TASK on r²SCAN geometries gives MgZnO2 in space group Pmc2₁ with 3.12% Mo substitution on the Mg sublattice, 6.6×10²⁰ cm⁻³ (ordered alloy, periodic array of neutral dopants, at the undoped r2SCAN lattice, site symmetry 1, no spin-orbit coupling) (remark: not checked against measurements; another form is close in energy, and other methods may prefer it; dopant states pin the Fermi level, so the carrier count is an estimate) a fraction of the conduction band edge state on molybdenum of 10 % and a conduction-band-edge spin splitting ΔE_c (minority − majority) of 0.002 eV.